Computed values

Calculations on Na4NbO4 (P2/c, No. 13) with DFT (r2SCAN) yield a shear elastic modulus of 17 GPa and a tensile modulus of 47 GPa. Calculations on Pt2InBi (P-6m2, No. 187) with r²SCAN+rVV10 yield a shear elastic modulus of 41 GPa and a tensile modulus of 111 GPa. Calculations on KTe2O6 (R-3m, No. 166) with DFT (r2SCAN) yield a shear elastic modulus of 68.5 GPa and a tensile modulus of 169 GPa. Calculations on HgSn3SbAs (P21/m) with r²SCAN+rVV10 yield a shear elastic modulus of 20 GPa and a tensile modulus of 52 GPa. With DFT (r2SCAN), we obtain for CaSc4B4ON2 (P-3m1, No. 164) a shear elastic modulus of 149 GPa and a tensile modulus of 349 GPa. With DFT (r2SCAN), we obtain for NbC8 (P6/mmm, No. 191) a shear elastic modulus of 139 GPa and a tensile modulus of 343 GPa. With DFT (r2SCAN), we obtain for CaGdTiNbO7 (Imma, No. 74) a shear elastic modulus of 104 GPa and a tensile modulus of 260 GPa. Calculations on ilmenite-type NiTiO3 with r²SCAN+U yield a shear elastic modulus of 92 GPa and a tensile modulus of 240 GPa. Calculations on SrPbNdCoTi2O9 (P3c1, No. 158) with r²SCAN+rVV10 yield a shear elastic modulus of 97 GPa and a tensile modulus of 250 GPa. Calculations on ZnSb2 (P43212, No. 96) with r²SCAN+rVV10 yield a shear elastic modulus of 30 GPa and a tensile modulus of 74 GPa. With r²SCAN+rVV10, we obtain for TlCuHfSe3 (Cmcm) a shear elastic modulus of 27 GPa and a tensile modulus of 68 GPa. Calculations on Na2CuZrO4 (C2/m) with r²SCAN+U yield a shear elastic modulus of 60 GPa and a tensile modulus of 150 GPa. Calculations on CrMoO3 (R-3, No. 148) with r²SCAN+U yield a shear elastic modulus of 90 GPa and a tensile modulus of 236 GPa. With DFT (r2SCAN), we obtain for LuPd2Ag2 (C2/m, No. 12) a shear elastic modulus of 32 GPa and a tensile modulus of 89 GPa. Calculations on Li5SiSb4 (P4/m, No. 83) with DFT (r2SCAN) yield a shear elastic modulus of 15 GPa and a tensile modulus of 39 GPa. With r²SCAN+rVV10, we obtain for Na2SnGeI3Br3 (R3) a shear elastic modulus of 4 GPa and a tensile modulus of 11 GPa.